Computed values

Within r2SCAN+rVV10, the reaction Zr-O + H2 → Zr-H + H-O of one molecule with one Zr-O bond in vitreous ZrO2 (at one 2.16 Å bond picked for a low product, with the attacked Zr bonded to 6 O, and the leaving O to 3 Zr at angles of 101° and 102° to the bond, in the product) (remark: a learned potential made the glass; other bonds change too; the attacked bond doesn't fully break) is found to have a Bader charge on Zr at the site of attack of 2.62 e, a net Bader charge on the departing O of -1.36 e, a Bader charge on the attacking H atom of the molecule of -0.56 e and a Bader charge q(H) of the transferred atom of 0.65 e.

The reaction Zr-O + H2O → Zr-OH + H-O of one molecule with one Zr-O bond in vitreous ZrSiO4 (at one 2.23 Å bond picked as typical, with the attacked Zr bonded to 7 O, and the leaving O to 4 Zr at angles of 97°, 109° and 140° to the bond, before the molecule comes) was studied in r2SCAN+rVV10 (remark: a learned potential made the glass), where its Bader charge on Zr at the site of attack equals 2.72 e and its net Bader charge on the departing O equals -1.34 e.

Within r2SCAN+rVV10, the reaction Zr-O + H2O → Zr-OH + H-O of one molecule with one Zr-O bond in vitreous Zr2Al2O7 (post-reaction structure, one 2.18 Å bond selected for a low transition state, 6 O on the attacked Zr, 3 Zr on the leaving O, angles to that bond at O of 104° and 133°) (remark: a learned potential made the glass; other bonds change too; the attacked bond doesn't fully break) is found to have a Bader charge on Zr at the site of attack of 2.68 e, a net Bader charge on the departing O of -1.43 e, a Bader charge of the molecule-derived O of -1.33 e and a Bader charge q(H) of the transferred atom of 0.65 e.